Calculated properties

rhombohedral Ni3Au2Al2 (space group No. 166) by DFT (r2SCAN) => elastic stiffness constant C11 235 GPa, elastic stiffness constant C12 144 GPa, elastic stiffness constant C13 114 GPa, elastic stiffness constant C33 201 GPa, elastic stiffness constant C44 39.8 GPa, elastic stiffness constant C14 -14.1 GPa
monoclinic Ti8CN2 (space group No. 12) by DFT (r2SCAN) => 3d-projected electron count per Ti site in the occupied bands 2.8, occupied Ti 3d band center relative to the Fermi level -1.57 eV, 2p-projected electron count per C site in the occupied bands 3.4, occupied C 2p band center relative to the Fermi level -3.40 eV, 2p-projected electron count per N site in the occupied bands 4.2, occupied N 2p band center relative to the Fermi level -4.94 eV